DFT results

Q: What does r2SCAN+rVV10 give for PdSbSe₃ in P2₁/m?
A: The Vzz(Sb) is -9.18 ×10²¹ V/m², the electric field gradient asymmetry η at the antimony nucleus is 0.04, the absolute value of the nuclear quadrupole coupling constant of antimony is 120 MHz and the highest pure quadrupole resonance frequency of antimony is 36.1 MHz.

Q: What does r2SCAN give for Y₂Ni₃Ge in P6₃/mmc?
A: The Vzz(Y) is 0.31 ×10²¹ V/m², the electric field gradient asymmetry η at the yttrium nucleus is 0.00, the Vzz(Ni) is 1.78 ×10²¹ V/m², the electric field gradient asymmetry η at the nickel nucleus is 0.14, the absolute value of the nuclear quadrupole coupling constant of nickel is 6.98 MHz and the highest pure quadrupole resonance frequency of nickel is 3.50 MHz.